First-principles data

| crystal | symmetry | system | method | remark | result |
|---|---|---|---|---|---|
| Al2GaSb3 | P3m1 | - | PW91 | - | calculated VBM–CBM gap 0.5 eV |
| Ni4GeSn | P-6m2 | - | DFT-PBEsol | - | mean atomic volume 12 Å³/atom |
| VMnZn | Ama2 | - | DFT-PBEsol | - | mean atomic volume 12 Å³/atom |
| hexagonal close-packed osmium | - | (0001) plane strained biaxially by +2.25% | DFT-r2SCAN | - | wavenumber of the lowest-lying optical phonon at the Brillouin zone centre (negative if imaginary) 167.3 cm-1 |
| In2B3N3As2 | R3m | - | vdW-DF-cx | doubtful | electronic DOS in a window of about ±0.2 eV centered on the Fermi energy 0.159 states/eV per atom |
| Fe2TaTi | Fm-3m | - | DFT-PBEsol | - | c12 166.4 GPa; c44 74.35 GPa; largest local magnetic moment (spin contribution) 0.613 Bohr magnetons; Poisson's ratio from the Hill-averaged bulk and shear moduli 0.342; longitudinal sound speed in the polycrystalline material 5.545 km s⁻¹; transverse elastic wave velocity in the polycrystal 2.718 km s⁻¹ |
| Ga2SeS | P6_3mc | (0001) plane strained biaxially by -1% | r²SCAN+D3(BJ) | - | cell parameter a 3.629 Å; unit-cell parameter c 15.86 Å; theoretical density 4.598 g/cc; mean nearest-neighbour distance 2.381 Å; shortest Ga nearest-neighbour distance 2.343 Å; maximum first-shell Ga–neighbour separation r_max 2.430 Å |
| 1T-PtSe2 | P-3m1 | - | DFT (LDA) | - | formation energy per atom -0.4 eV atom⁻¹ |
| Al2GaScN4 | Pm | (010) plane strained biaxially by +4.5% | DFT-r2SCAN | - | mean atomic volume 12 Å³/atom |
| Mo2SSe3 | - | two-dimensional crystal | rSCAN | - | conduction-band effective mass 0.50 mₑ |
| Ti4S7Se | R3m | - | B3LYP | doubtful: the step to a band edge, which was taken from another method's bands, may not hold here | calculated VBM–CBM gap 0.7 eV |
| cubic calcium zirconate | - | external pressure of 2.5 GPa | PET-OMat-S (machine-learned potential) | - | longitudinal sound speed in the polycrystalline material 8.101 km s⁻¹; transverse elastic wave velocity in the polycrystal 4.461 km s⁻¹; Debye characteristic temperature from elastic data 615.1 K |